Calculated properties

hydroxylated monoclinic HfO2(-111), with 2.3 terminal OH and 2.3 bridging OH per nm², C atom (bonded to 2 O and C) of intact adsorbed EtCOOH, coverage 0.76 per nm² | HSE06 ΔSCF on r2SCAN+rVV10 geometries (remark: its lab check passed, but had no case like this; at best metastable, as a reacted form is lower; less sure, as electrons probably drifted into a level that the hole pulls down) | core-level C 1s binding energy (from the vacuum level of the adsorbate-free surface, calibrated to one measured line) 294.51 eV
amorphous Al2O3 with 7.2 OH per nm², C atom (in a molecule with no bond to the surface; bonded to H and 2 C; one of 2 alike) of intact adsorbed thiophene, coverage 0.90 per nm² | r2SCAN ΔSCF on r2SCAN+rVV10 geometries (remark: not checked against measurements; one small patch, and a learned potential made the glass; the surface is metastable, as it has a lower form; a bond of the surface opens) | core-level C 1s binding-energy shift (relative to C bonded to H and 2 C in gaseous thiophene) -0.84 eV | initial-state part of the C 1s shift (relative to C bonded to H and 2 C in gaseous thiophene) 0.02 eV | final-state (screening) part of the C 1s shift (relative to C bonded to H and 2 C in gaseous thiophene) -0.86 eV